Simulation summary

Calculations on C at the Σ7 (321)[-111] symmetric tilt grain boundary in bcc Mo (interstitial, 5.38 solute atoms per nm²) with r2SCAN + Landauer transport (remark: this method missed its lab check on pure metals' clean boundaries; the solute changed the boundary's structure; may not be converged) yield an additional specific resistance due to the solute of 0.157 fΩ m², an ASR (area-specific resistance) of 0.923 fΩ m², a 1 − T̄ (T̄ = mean electron transmission probability) of 52.4 % and an areal Landauer conductance of 0.5673 ×10¹⁵ S/m².
With HSE06-D3(BJ)//r2SCAN+rVV10, we obtain for the reaction O-H* + Mn(EtCp)2 → O-Mn(EtCp)* + EtCpH (first ligand exchange) on α-cristobalite SiO₂(101) surface with a single-silanol density of 4.9 nm⁻² (1.63 nm² surface cell) (remark: r2SCAN+rVV10 missed its lab check on barriers; a higher saddle may lie on the way; a spin crossing wasn't calculated) an activation barrier relative to the adsorbed state of 0.06 eV, a reverse barrier from the adsorbed products of 0.69 eV and a maximum uphill energy along the full pathway through desorption, from any state to any later one of 1.09 eV.
Calculations on the reaction OH* + ethanedithiol → C2H5S2* + H2O (ethanedithiol = 1,2-ethanedithiol) on amorphous HfO2 with 6.7 OH per nm² (1.19 nm² cell, gas at 10 Pa) with transition-state theory on HSE06-D3(BJ)//r2SCAN+rVV10 (remark: r2SCAN+rVV10 missed its lab check on sticking probabilities; a lower path may exist; one patch of a glass that a learned potential made; the product isn't quite the equation's) yield a log10 of the net turnover frequency in s⁻¹ at 150 °C, neglecting competing reactions of 4.3, a log10 of the net turnover frequency in s⁻¹ at 250 °C, neglecting competing reactions of 4.4, a log10 of the net turnover frequency in s⁻¹ at 350 °C, neglecting competing reactions of 4.2 and a log10 of the net turnover frequency in s⁻¹ at 450 °C, neglecting competing reactions of 4.0.
With DD-r2SCAN, we obtain for Se on O's site in InGaZnO4 (P2/m) (with its cations ordered, on the O site with 2 Ga + 2 Zn neighbours at a mean 2.03 Å, net spin 0 μB at charge +2 and 1 μB at charge +1) (remark: one charge is never the lowest (negative U); such values missed their lab check) a lattice relaxation energy in charge state +2, starting from the relaxed structure of charge state +1 of 1.92 eV.